Computed values

Task: estimate the r2SCAN+rVV10 result for Ir (111) [Fm-3m] on V6Si5 (010) [Ibam], lattice match 2.
Answer: work of separation W_sep 5.29 J/m2, d_min (film–substrate) 2.27 Å and ΔΦ (Ir relative to V6Si5) 0.800 eV

Task: estimate the r2SCAN+rVV10 result for the HfNI bilayer (remark: this method failed a lab check: normal stiffness).
Answer: layer-breathing force constant per unit area (Kz) 51.2 GPa/nm

Task: estimate the r2SCAN+rVV10 with HSE06 band edges result for R-3m Bi2GeTe4(0001) on Fd-3m Si(110), fit 2.
Answer: valence band lineup (Bi2GeTe4 measured from Si) 0.432 eV and conduction band lineup (Bi2GeTe4 measured from Si) -0.340 eV

Q: What does r2SCAN give for the (101) facet of Nb2Mo (space group I4/mmm)?
A: The surface energy σ is 2.84 J/m2.

Q: What does r2SCAN+rVV10 give for BeTe (111)A [F-43m] on Al2O3 (0001) [R-3c], lattice match 2?
A: The work of separation W_sep is 1.11 J/m2, the d_min (film–substrate) is 1.62 Å and the dipole potential step across the interface is 1.25 eV.

Q: What does r2SCAN+rVV10 with HSE06 band edges give for GaAs (110) [F-43m] with a CaZrO3 (100) [Pnma] overlayer?
A: The valence band lineup (CaZrO3 measured from GaAs) is -3.52 eV and the conduction band lineup (CaZrO3 measured from GaAs) is 0.810 eV.

Q: What does r2SCAN+rVV10 with HSE06 band edges give for a PbI2/SnS heterobilayer?
A: The conduction band lineup (PbI2 measured from SnS) is -1.30 eV.

Task: estimate the r2SCAN+rVV10 result for GaN (11-20) [P63mc] on In2S3 (001) [I41/amd].
Answer: work of separation W_sep 1.46 J/m2, d_min (film–substrate) 2.17 Å and dipole potential step across the interface 0.313 eV